Calculations on RuSiP3O11 in R-3c (at 300 K) with r2SCAN yield a frequency below which phonons contribute 50% of κL in 100 nm grains of 67 cm⁻¹ and a frequency below which phonons contribute 90% of κL in 100 nm grains of 215 cm⁻¹.